DFT results

crystal; space group; functional; lowest Γ-point optical phonon frequency from a machine-learned potential (negative if imaginary) [1/cm]; highest zone-centre mode wavenumber from an ML force field neglecting LO/TO splitting [1/cm]; lowest cell-doubling zone-boundary phonon frequency (MLIP, imaginary modes shown as negative) [1/cm]; wavenumber of the largest imaginary mode from a machine-learned force field (written as negative, 0 if absent) [1/cm]; highest phonon wavenumber calculated with a machine-learning force field [1/cm]
Be3 Co1; I4/mmm, no. 139; a learned potential, harmonic, on a structure that the potential relaxed and DFT didn't; 244; 638; -27; -99; 685